Task: estimate the rev-vdW-DF2 result for CH₂OH on (0001)-oriented ruthenium with a preadsorbed MeCp density of 1.9 × 10¹⁴ cm⁻² (1.59 nm² cell).
Answer: shortest C–Ru bond length between adsorbate and surface 2.13 Å, shortest O–Ru bond length between adsorbate and surface 2.25 Å, adsorbate C–H bond length 1.10 Å, adsorbate C–O bond length 1.49 Å and adsorbate O–H bond length 0.98 Å